| Crystal | Space group | Functional | Longitudinal wave velocity of the polycrystalline aggregate [km s⁻¹] | S-wave velocity of the polycrystalline material [km s⁻¹] | Elastic Debye temperature θ$_{D}$ [K] |
|---|---|---|---|---|---|
| V$_{4}$Co$_{7}$Ge$_{6}$ (vanadium cobalt germanide) | #229 | MACE-MPA-0 (machine-learned potential) | 5.894 | 3.189 | 452.8 |